| crystal | symmetry | system | method | remark | result |
|---|---|---|---|---|---|
| Ag5Sn | P-62m | +1% biaxial strain in the (0001) plane | DFT-r2SCAN | doubtful | energy relative to the unstrained cell 1.833 meV/atom |
| ZrSnO4 | I-4m2 | +2.4% biaxial strain in the (001) plane, other dimensions held | DFT-PBEsol | - | energy relative to the unstrained cell 17.67 meV/atom; mean in-plane stress, positive in tension 8.235 GPa |
| SrCa₄O₅ | C2/m | (001) in-plane biaxial strain of +0.8% | MACE-MPA-0 (machine-learned potential) | - | energy relative to the unstrained cell 1.280 meV/atom; mean in-plane stress, positive in tension 1.697 GPa |
| HfSn2PtS8 | C2/m | -3% biaxial strain in the (100) plane | BEEF-vdW | - | energy relative to the unstrained cell 9.787 meV/atom; mean in-plane stress, positive in tension -2.337 GPa |
| LuIr | P6₃/mmc | uniaxial strain ε = -2.4% along [0001] | DFT-HSE06 | doubtful | energy relative to the unstrained cell 3.971 meV/atom |
| B₄PAsSb₂ | I4̄2m | (001) in-plane biaxial strain of +3% | DFT (LDA) | - | energy relative to the unstrained cell 21.14 meV/atom; mean in-plane stress, positive in tension 7.307 GPa |
| PbTe | P6₃/mmc | uniaxial strain ε = -1.6% along [112̄0] | GFN1-xTB (tight binding) | - | energy relative to the unstrained cell 1.056 meV/atom; uniaxial stress, positive in tension -0.740 GPa |
| ScRhTe | F4̄3m | (001) in-plane biaxial strain of +2.25% | PET-MAD-S 1.6+D3(BJ) (machine-learned potential) | - | energy relative to the unstrained cell 11.44 meV/atom; mean in-plane stress, positive in tension 3.933 GPa |
| L21 NbFe₂Al | - | (110) in-plane biaxial strain of +1% | OFR2 | - | energy relative to the unstrained cell 3.237 meV/atom; mean in-plane stress, positive in tension 4.521 GPa |
| RbSnInBr₄Cl₂ | C2 | (001) in-plane biaxial strain of -1.6% | DFT-r2SCAN | - | energy relative to the unstrained cell 1.458 meV/atom; mean in-plane stress, positive in tension -0.386 GPa |
| BaAg2Br8 | I422 | +2% uniaxial strain along [110] | DFT-PBEsol | - | energy relative to the unstrained cell 0.891 meV/atom; uniaxial stress, positive in tension 0.455 GPa |
| wolframite-type MgWO₄ | P2/c | (001) in-plane biaxial strain of -2% | DFT-r2SCAN | - | energy relative to the unstrained cell 7.796 meV/atom; mean in-plane stress, positive in tension -5.921 GPa |
| 8H-SiC | P63mc | -1.5% uniaxial strain along [0001] | Vashishta (force field) | - | energy relative to the unstrained cell 2.357 meV/atom; uniaxial stress, positive in tension -4.809 GPa |
| rhombohedral BaTiO₃ | R3m | (112̄0) biaxial strain, ε_∥ = +1.6%, ε_⊥ = 0 | DFT-PBEsol | - | energy relative to the unstrained cell 5.645 meV/atom; mean in-plane stress, positive in tension 4.195 GPa |
| hexagonal BN | - | uniaxial strain ε = -1.5% along [11̄00] | GFN1-xTB (tight binding) | - | energy relative to the unstrained cell 5.094 meV/atom; uniaxial stress, positive in tension -11.73 GPa |
| GaAl₃AsSb₃ | R3m | +3% strain along [11̄00], no Poisson relaxation | DFT-r2SCAN | - | energy relative to the unstrained cell 8.256 meV/atom; uniaxial stress, positive in tension 3.119 GPa |
| YSc₂InN₄ | P4/mmm | (001) in-plane biaxial strain of -1% | DFT (LDA) | - | energy relative to the unstrained cell 3.483 meV/atom; mean in-plane stress, positive in tension -4.515 GPa |
| beta-ZrSi | Cmcm | (010) in-plane biaxial strain of +3% | MACE-MPA-0 (machine-learned potential) | - | energy relative to the unstrained cell 31.83 meV/atom; mean in-plane stress, positive in tension 8.898 GPa |
| NaLuO₂ | P6₃/mmc | uniaxial strain ε = -2% along [11̄00] | DFT-r2SCAN | - | energy relative to the unstrained cell 3.915 meV/atom; uniaxial stress, positive in tension -4.747 GPa |
| LaFBr₂ | P6₃/mmc | uniaxial strain ε = -0.75% along [112̄0] | PET-MAD-S 1.6+D3(BJ) (machine-learned potential) | - | energy relative to the unstrained cell 0.389 meV/atom; uniaxial stress, positive in tension -0.609 GPa |
| InGaAs₂ | Cm | (001) in-plane biaxial strain of +0.75% | r2SCAN+rVV10 | - | energy relative to the unstrained cell 1.008 meV/atom; mean in-plane stress, positive in tension 0.844 GPa |
| Be₆S₅O | P31m | (0001) in-plane biaxial strain of +1.6% | mBEEF | - | energy relative to the unstrained cell 5.205 meV/atom; mean in-plane stress, positive in tension 4.085 GPa |
| GaAlP2 | P-4m2 | +2.25% shear strain between [100] and [001] | DFT-PBEsol | - | energy relative to the unstrained cell 2.011 meV/atom; shear stress 1.412 GPa |
| Sr2CAs2ClBr | Cm | -1% uniaxial strain along [010] | SevenNet-0+D3(BJ) (machine-learned potential) | doubtful: it relaxed to a cell whose proportions differ from the given one's by over 8% | energy relative to the unstrained cell -0.021 meV/atom; uniaxial stress, positive in tension 0.036 GPa |